orthorhombic MoNi3 (space group Pmmn), (010) slab, top layer half a plane of Ni, then MoNi
functional: r2SCAN meta-GGA
WF: 4.68 eV